[DFT (r2SCAN)] Ir3CuAl4 (P4/mmm): formation energy = -0.83 eV/atom
[PBEsol+D4] SrCuO₂ (P4/mmm, no. 123), constrained to the CaCuO₂ lattice: density of states within about 0.2 eV of the Fermi level = 0.173 states/eV per atom, mean Fermi velocity = 6.789 10⁵ m/s, largest spin moment on one atom = 0.000 μB